First-principles data

the gas-phase reaction WOCl⁻ → WO + Cl⁻ was studied in ωB97M-V//ωB97X-D3(BJ) (remark: not checked against measurements; a ground state's spin is unsure), where its reaction energy for dissociation at 0 K equals 2.81 eV.
Within ωB97M-V//ωB97X-D3(BJ), SH⁺ formation by elimination of neutral AlCl from gas-phase AlCl(SH)⁺ (remark: not checked against measurements) is found to have a reaction energy for dissociation at 0 K of 4.86 eV.